DFT results

beta-silicon carbide, Cu incorporated on the Si sublattice, defect charge -1, spin moment 2 μ_B, concentration 1·10²⁰ cm⁻³, RTA solution at T = 300 K, neglecting scattering by free electrons and holes / r2SCAN + T-matrix and Boltzmann transport (remark: this method missed its lab check on dopants that give free carriers; the defect's scattering is probably a little low; leaves out scattering by the defect's spin or reorientation; may not be converged in the phonon mesh; rough, as its electronic state depends on the k-points; sensitive to a small gap between the defect's levels) / phonon frequency (below which 50% of the heat is carried) 4.5 THz / phonon mean free path (below which 50% of the heat is carried) 110 nm
carbon (C) [Fd-3m, #227], Ba on a lattice site, defect charge +2, spin moment 2 μ_B, concentration 1·10²⁰ cm⁻³, RTA solution at T = 300 K, neglecting scattering by free electrons and holes / r2SCAN + T-matrix and Boltzmann transport (remark: this method missed its lab check on dopants that give free carriers; leaves out scattering by the defect's spin or reorientation) / phonon frequency (below which 50% of the heat is carried) 12 THz / phonon mean free path (below which 50% of the heat is carried) 140 nm